First-principles data

According to r2SCAN+U, the Sr₂CrO₅(001) surface in #12 has an E_ads(H₂O) on a metal or metalloid ion of -0.86 eV, an E_ads(NH₃) on a metal or metalloid ion of -0.76 eV and a cation-site adsorption energy of H₂O relative to that of NH₃ of -0.10 eV. According to DFT (r2SCAN), the (001) surface of scheelite SrWO4 in I41/a has an E_ads(H₂O) on a metal or metalloid ion of -0.80 eV, an E_ads(CO) on a metal or metalloid ion of -0.29 eV and a cation-site adsorption energy of CO relative to that of H₂O of 0.52 eV. According to r2SCAN+U, the (100) surface of PrMn2O5 in Pbam (remark: with the H2O split) has an E_ads(H₂O) on a metal or metalloid ion of -1.24 eV and a cation-site adsorption energy of H₂O relative to that of NH₃ of -0.16 eV. According to DFT (r2SCAN), the (11-20) surface of InCrO3 in R-3 (on: cation) (remark: with the H2O split) has an E_ads(H₂O) on a metal or metalloid ion of -1.98 eV and a cation-site adsorption energy of H₂O relative to that of NH₃ of -0.23 eV.